## Mo5 V3 in No. 123, under biaxial strain of -0.5% in the (001) plane
SevenNet-0 (machine-learned potential) results
total energy per atom referenced to zero strain: 0.564 meV/atom
average in-plane stress (tensile positive): -1.238 GPa

## SrMgAg2In2 in P-3m1, +3% shear strain between [1-100] and [0001]
PET-MAD-S 1.6 (machine-learned potential) results
total energy per atom referenced to zero strain: 0.898 meV/atom
shear stress τ: 0.381 GPa

## orthorhombic tridymite (silicon(IV) oxide) in No. 20, [100] axis strained uniaxially by +0.8%
PET-OMAD-S+D3(BJ) (machine-learned potential) results
total energy per atom referenced to zero strain: 0.141 meV/atom
axial stress under uniaxial loading (tensile positive): 0.394 GPa

## In1 Ir1 Mg1 Zr1 in No. 216, [110] axis strained uniaxially by +3%
DFT (LDA) results
total energy per atom referenced to zero strain: 6.776 meV/atom
axial stress under uniaxial loading (tensile positive): 4.301 GPa

## Mo2 Nb1 Si6 in No. 21, under biaxial strain of +2% in the (001) plane
SevenNet-0 (machine-learned potential) results
total energy per atom referenced to zero strain: 7.063 meV/atom
average in-plane stress (tensile positive): 3.926 GPa

## InAl3PAs3 in Pmm2, -3% uniaxial strain along [010]
DFT-r2SCAN results
total energy per atom referenced to zero strain: 7.728 meV/atom
axial stress under uniaxial loading (tensile positive): -3.552 GPa

## rock-salt calcia in No. 225, under biaxial strain of -3% in the (111) plane
AM05 results
total energy per atom referenced to zero strain: 19.54 meV/atom
average in-plane stress (tensile positive): -7.985 GPa

## wurtzite BAs in P63mc, +0.5% biaxial strain in the (10-10) plane
GFN1-xTB (tight binding) results
total energy per atom referenced to zero strain: 0.787 meV/atom
average in-plane stress (tensile positive): 1.927 GPa

## Br5 Fr1 K4 in No. 71, [010] axis strained uniaxially by +1.2%
DFT-r2SCAN results
total energy per atom referenced to zero strain: 0.546 meV/atom
axial stress under uniaxial loading (tensile positive): 0.358 GPa

## Mg2Zn3SSe4 in R3m, +0.8% biaxial strain in the (10-10) plane
DFT-r2SCAN results
total energy per atom referenced to zero strain: 0.964 meV/atom
average in-plane stress (tensile positive): 0.820 GPa

## Bi1 Cl6 Mg1 Tl1 in No. 149, under biaxial strain of +2.4% in the (11-20) plane
r2SCAN+rVV10+SOC results
total energy per atom referenced to zero strain: 1.956 meV/atom
average in-plane stress (tensile positive): 0.450 GPa

## mercuric molybdate in No. 15, under biaxial strain of -1.2% in the (100) plane
vdW-DF3-opt1 results
total energy per atom referenced to zero strain: 1.288 meV/atom
average in-plane stress (tensile positive): -1.113 GPa